Simulation summary

r2SCAN predicts that one impact of a neutral 25 eV Cl atom on F/Si(100)-(2×1) (two F per dimer, one on each atom) (normal incidence, b = 1.31 Å and 0.63 Å to Si atoms at 2.5 Å and 3.9 Å below the top respectively, Ts = 0 K) (remark: not checked against measurements; not converged with the k-mesh; one trajectory, not a mean) has a lasting energy change (of the relaxed slab holding the Cl and whatever left it, at rest, over the untouched slab and the free projectile) of 3.08 eV.